Computed values

With HSE06, we obtain for Ga on the Hf site next to Ga on the Hf site (Ga_Hf–Ga_Hf) in ordered Hf0.5Zr0.5O2 in #7 (polar orthorhombic phase, Hf and Zr in alternate (001) planes, charge -1, spin 1/2, about C1 symmetry, nucleus: Zr with 7 O at 2.03 to 2.29 Å, 2.19 Å from the atom with the most spin) (remark: this charge is never the stable one; the isotropic part is numerically unsure by about 3 MHz; the isotropic part lacks core polarization) an isotropic ⁹¹Zr hyperfine coupling a of 7.18 MHz.